DFT results

r²SCAN gives the (100) face of orthorhombic HfFeAl (Cmcm, No. 63) a work function of 4.28 eV.
band alignment in G0W0 (on r2SCAN's bands) gives the (11-20) face of rhombohedral Sr3Sc2O6 (R-3c, No. 167) an ionisation energy by G0W0 of 5.17 eV and an electron affinity by G0W0 at the most stable face of -0.89 eV.